Computed values

1. C12H14Cl2N2Pd [P-1]: r2SCAN+rVV10 electron occupation of the 2p subshell per nitrogen atom 3.5, normalized first moment of the occupied N 2p projected density of states about the VBM -5.43 eV, electron occupation of the 1s subshell per hydrogen atom 0.7, normalized first moment of the occupied H 1s projected density of states about the VBM -5.58 eV, electron occupation of the 4d subshell per palladium atom 8.7, normalized first moment of the occupied Pd 4d projected density of states about the VBM -1.53 eV